ordered Sn0.6Ge0.4Se2 (space group P-3m1) by rVV10 => lattice constant a 3.907 Å, lattice constant c 28.81 Å
AlMn3Sc2 (space group R-3m) by r2SCAN meta-GGA => lattice constant a 4.868 Å, lattice constant c 12.73 Å
ordered Ge0.75Si0.25 (space group P2_1/m) by HSE06 hybrid DFT => lattice constant a 6.530 Å, lattice constant b 3.957 Å, lattice constant c 6.852 Å, density 4.613 g/cm³, mean distance to the nearest neighbour 2.415 Å, β of the conventional cell 90.02 °
Sr3YRhO6 (space group R-3c) by HSE06 hybrid DFT => lattice constant a 9.764 Å, lattice constant c 11.30 Å
Ti2GeN (space group P6_3/mmc) by r2SCAN meta-GGA => lattice constant a 3.024 Å, lattice constant c 12.88 Å
SnSbAs2 (space group R3m), substitutional Bi impurity at the Sn site (Bi(Sn)), 14.3% Bi doping by r2SCAN+rVV10 => lattice constant a 3.944 Å, lattice constant c 23.49 Å, mean distance from the doped site to its 3 nearest neighbours 2.743 Å, change in volume per atom 3.435 %
Al3Ni4Hf (space group P4/mmm), substitutional Ga impurity at the Al site (Ga(Al)) (site 3 of 3), 1 of 12 replaced by r2SCAN meta-GGA => lattice constant a 4.163 Å, lattice constant c 5.944 Å, mean distance from the doped site to its 8 nearest neighbours 2.508 Å, change in volume per atom 0.115 %
Cd3HgS3Se (space group R3m) by r2SCAN meta-GGA => lattice constant a 4.216 Å, lattice constant c 41.26 Å
GaFe4Ti3 (space group P4/mmm) by DFT (PBEsol) => lattice constant a 2.914 Å, lattice constant c 11.46 Å, density 7.448 g/cm³, mean distance to the nearest neighbour 2.495 Å, shortest distance between two atoms 2.479 Å
ordered In0.5Ga0.25Al0.25As (space group P3m1), substitutional Si impurity at the Al site (Si(Al)), 1 of 4 replaced by r2SCAN meta-GGA => lattice constant a 4.168 Å, lattice constant c 13.64 Å, mean distance from the doped site to its 4 nearest neighbours 2.468 Å, change in volume per atom 0.214 %
ZnO2 (space group Pa-3), Cu substituting for Zn, 1 in 16 by r2SCAN meta-GGA => lattice constant a 4.870 Å, mean distance from the doped site to its 6 nearest neighbours 2.088 Å, change in volume per atom -0.166 %
orthorhombic perovskite AlScO3, substitutional Li impurity at the Al site (Li(Al)), 1 of 8 replaced by r2SCAN meta-GGA => lattice constant a 5.270 Å, lattice constant b 7.179 Å, lattice constant c 4.954 Å, mean distance from the doped site to its 6 nearest neighbours 2.017 Å, change in volume per atom 0.961 %
ZnPd5Ti4 (space group P4/mmm), substitutional Ni impurity at the Pd site (Ni(Pd)) (site 3 of 3), 1 of 20 replaced by r2SCAN meta-GGA => lattice constant a 2.834 Å, lattice constant c 18.71 Å, mean distance from the doped site to its 12 nearest neighbours 2.704 Å
Ta11MoIr12 (space group Cm) by r2SCAN meta-GGA => lattice constant a 9.657 Å, lattice constant b 5.698 Å, lattice constant c 13.75 Å
Fe9Ta2Sc (space group C2/m), substitutional Pb impurity at the Ta site (Pb(Ta)), 1 of 6 replaced by DFT (PBEsol) => lattice constant a 8.238 Å, lattice constant b 4.757 Å, lattice constant c 8.203 Å, mean distance from the doped site to its 16 nearest neighbours 2.871 Å, change in volume per atom 1.843 %
laitakarite (Bi4Se3) (space group R-3m), In substituting for Bi (6-fold site), 1 in 16 by r2SCAN+D3(BJ) => lattice constant a 4.246 Å, mean distance from the doped site to its 6 nearest neighbours 2.851 Å, change in volume per atom -0.979 %